First-principles data

Formula & System & Functional & Remark & Result \\
\hline
compacted SiO₂ glass & one NO molecule, at the bottleneck of one simulation cell, within a ring of 8 Si and 8 O, centered 1.68 Å from the nearest atom of the unperturbed glass, shortest contact N···O 2.36 Å & rev-vdW-DF2 on r2SCAN+rVV10 geometries & not checked against measurements; the glass is a bond-switching model; the search can miss sites where the gas takes an electron or reacts; a lower path may be missing & overall permeation barrier along the optimal minimum-energy path (MEP) through the glass, referenced to the isolated gas species 1.66 eV; diffusion barrier (highest point on the lowest-barrier path through the glass, relative to the lowest-energy site) 1.86 eV \\
porous organosilicate glass (SiCOH) with two methyl groups to three Si (modelled as Si27C18O45H54) & one He atom, at one cell's bottleneck, centred 3.19 Å from the nearest atom of the undisturbed glass, closest contact He to H 3.22 Å & r2SCAN+rVV10 & not checked against measurements; the glass is a bond-switching model & overall permeation barrier along the optimal minimum-energy path (MEP) through the glass, referenced to the isolated gas species -0.01 eV; diffusion barrier (highest point on the lowest-barrier path through the glass, relative to the lowest-energy site) 0.02 eV; zero-point contribution to the permeation barrier 0.01 eV \\